First-principles data

Within DFT (r2SCAN), VPt$_2$Al$_4$ [No. 166] is found to have a DOS(E$_F$) (with SOC) of 0.36 per eV per atom and a cohesive energy with SOC of 5.10 eV/atom.

Within DFT (r2SCAN), LaMo2SbO9 [C2/c] is found to have an antimony electric field gradient (V$_{zz}$) of -40.2 ×10²¹ V/m², an asymmetry parameter of the electric field gradient at Sb of 0.06, a Sb quadrupolar coupling magnitude of 528 MHz and a highest zero-field quadrupole resonance frequency of the Sb nuclei of 158 MHz.